When C10H2F4O2S in No. 2 is calculated with r2SCAN+rVV10, the effective electron mass at 7° to the [1−1−1] direction is 0.76 mₑ, the mn* at 27° to the bc-plane normal is 0.95 mₑ and the effective electron mass at 9° to the [1−11] direction is 4.1 mₑ.
We ran r2SCAN+U on Na5LiFe2(CO3)2(PO4)2 in Pm and found that its Vzz at the Li nucleus is 0.17 ×10²¹ V/m², its electric field gradient asymmetry η at the lithium nucleus is 0.87, its Li NQCC (absolute value) is 0.164 MHz and its highest nuclear quadrupole resonance frequency of lithium is 0.092 MHz.
We ran r2SCAN meta-GGA on CaY in No. 156 and found that its ħω_p is 1.23 eV, its r.m.s. Fermi speed is 2.22 ×10⁵ m/s, its figure of merit ρ0λ is 79.7 ×10⁻¹⁶ Ω m², its minimum plasma energy ħω_p is 0.50 eV, its largest principal plasma frequency is 1.47 eV and its ρ × λ (best axis) is 57.6 ×10⁻¹⁶ Ω m².
When KIn(CO3)2 in R-3 is calculated with r2SCAN shifted to the HSE06 gap, the direct-transition absorption onset at α = 1 × 10⁴ cm⁻¹ is 6.13 eV, the theoretical excess of the optical onset over the energy gap is 0.74 eV, the direct-transition absorption onset at α = 10 × 10⁴ cm⁻¹ is 6.57 eV, the α_direct at λ = 589 nm is 0.00 per μm and the maximum theoretical PV efficiency for a 0.5-micrometer-thick absorber (direct absorption only) is 0.0 %.
When V3SI7 in No. 8 is calculated with r2SCAN+U+rVV10, the average Bader charge of V is 1.44 e, the average Bader charge of S is -0.98 e and the average Bader charge of I is -0.48 e.
We ran r2SCAN meta-GGA on Na3PtPu3S8 in No. 166 and found that its separation of the two highest valence bands in the VBM spin channel is 0.00 eV and its absolute energy difference between the majority- and minority-spin VBMs is 1.47 eV.
When Nb6Mo5Rh in No. 71 is calculated with r2SCAN meta-GGA, the hyperbolic spectral bandwidth Δ(ħω) is 0.00 eV and the mean imaginary part of the interband dielectric function from 800 to 2500 nm is 59.
When Ba2Ag3InSn4 in No. 115 is calculated with r2SCAN meta-GGA, the R(450 nm) is 51 %, the R(550 nm) is 51 %, the R(633 nm) is 49 % and the R(650 nm) is 49 %.
When RbKCuAs in P21/m is calculated with HSE06 hybrid DFT, the theoretical Eg is 1.86 eV.
When Na4Mn3CrS8 in No. 12 is calculated with r2SCAN meta-GGA, the shortest Mn–S bond length is 2.35 Å, the shortest Cr–S bond length is 2.42 Å and the shortest Na–S bond length is 2.79 Å.
We ran r2SCAN+rVV10 on RbSb2 in No. 12 and found that its Vzz at the Rb nucleus is -3.46 ×10²¹ V/m², its electric field gradient asymmetry η at the rubidium nucleus is 0.44, its Rb NQCC (absolute value) is 11.2 MHz and its highest nuclear quadrupole resonance frequency of rubidium is 5.77 MHz.
When Sr3CuGa2 in Pnma is calculated with r2SCAN meta-GGA, the E_form is -0.29 eV atom⁻¹.
When RhPt5Sn2 in No. 55 is calculated with r2SCAN meta-GGA, the imaginary part of the interband dielectric function at 3 eV is 18 and the imaginary part of the interband dielectric function at 5 eV is 8.3.
We ran r2SCAN meta-GGA on Pt3Zn4 in No. 166 and found that its L* is 82, its a* coordinate in CIELAB color space is 1, its CIELAB b* is 2 and its chroma (C*ab) is 2.
When Ba2Mn2F11 in P32 is calculated with r2SCAN+U, the bulk/shear modulus ratio is 2.06, the longitudinal acoustic velocity is 3.86 km/s, the transverse sound velocity is 2.09 km/s, the mean sound velocity vm is 2.34 km/s, the Debye characteristic temperature is 284 K and the theoretical minimum κL is 0.75 W/(m·K).
We ran r2SCAN+U on CsNa2CrO4 in No. 121 and found that its Na NQCC (absolute value) is 4.13 MHz, its highest nuclear quadrupole resonance frequency of sodium is 2.06 MHz, its Vzz at the Cr nucleus is 8.47 ×10²¹ V/m², its electric field gradient asymmetry η at the chromium nucleus is 0.00, its Cr NQCC (absolute value) is 30.7 MHz and its highest nuclear quadrupole resonance frequency of chromium is 15.4 MHz.